| Compound | Symmetry | Method | Remark | N(E) within ~0.2 eV of E_F [states/eV per atom] |
|---|---|---|---|---|
| NiIn2 | #140 | GGA-PBEsol | doubtful | 0.441 |